DFT results

Crystal & Symmetry & System & Theory & rms displacement u$_{rms}$ of atoms from their lattice sites [Å] & Largest principal strain against the perfect crystal at equal volume, in any cell, uncertain by up to 2 points [%] \\
\hline
aluminium & No. 225 & randomly placed Ta atoms on Al sites, 12.0 defects per 100 lattice sites & GGA-PBEsol & 0.08 & 0.8 \\